Calculated properties

Calculations on orthorhombic ordered InTe0.5S0.5 (space group Ima2) (under uniaxial strain of -1% in the [100] direction) with MACE-MPA-0 (machine-learned potential) (remark: doubtful: it relaxed to a cell whose proportions differ from the given one's by over 8%) yield an elastic strain energy of 0.471 meV atom⁻¹ and a uniaxial normal stress (compression negative) of -0.469 GPa. Calculations on K2Au3 (space group Immm) (+2.4% biaxial strain in the (001) plane) with PET-MAD-S 1.6 (machine-learned potential) yield an elastic strain energy of 11.04 meV atom⁻¹ and a mean in-plane stress (negative in compression) of 2.576 GPa.